According to r2SCAN, CsMoReO7 (R3) has a low-frequency dielectric constant of 6.
According to r2SCAN, V2ScK2RbO8 (P-3m1) has an electronic contribution to the dielectric constant of 3.36, a lowest zone-centre optical mode frequency of 59 1/cm and a highest zone-centre vibrational frequency including the LO shift of 996 1/cm.